Computed values

## rock salt NiO
DFT (PBEsol) results
remark: doubtful
mean density of states in a window of roughly ±0.2 eV centred on E$_F$: 0.929 states/eV per atom